Computed values

According to SevenNet-l3i5 (machine-learned potential), MgCd₃ZnTe₅ (Cm, #8) has an atomic volume of 34.6 A^3/atom.

At the LDA level, Sc₂In₂GaN₅ (Imm2, #44) shows a calculated band gap of 1.15 eV.

At the PBE level, Mg₃CdZn₄O₈ (Pm, #6) (+2.4% biaxial strain in the (001) plane) shows a strain-induced change in total energy of 7.366 meV atom⁻¹ and an average in-plane normal stress (+ tensile, − compressive) of 3.983 GPa.

At the Tersoff (force field) level, lonsdaleite Ge (+2.4% uniaxial strain along [11-20], other dimensions held) shows a wavenumber of the lowest-lying optical phonon at the Brillouin zone centre (negative if imaginary) of 108.0 1/cm.

According to PBE+D3(BJ), LiInO₂ (P4/nmm, #129) (-1.5% biaxial strain in the (001) plane) has an atomic volume of 11.3 A^3/atom.

At the SevenNet-l3i5 (machine-learned potential) level, CaSn (Cmcm, #63) shows an atomic volume of 30.8 A^3/atom.

According to LDA, ordered TlCl₀.₅I₀.₅ (R3̄m, #166) (on the lattice of K2ClI) has a mean nearest-neighbour distance of 3.165 Å and a Tl-site bond length averaged over the 6 nearest neighbours of 3.231 Å.

According to PBEsol, Ni₃WO₆ (R3, #146) has a hole eff. mass (directional harmonic avg.) of 1.977 m0 and a largest on-site spin moment of 1.424 μ_B.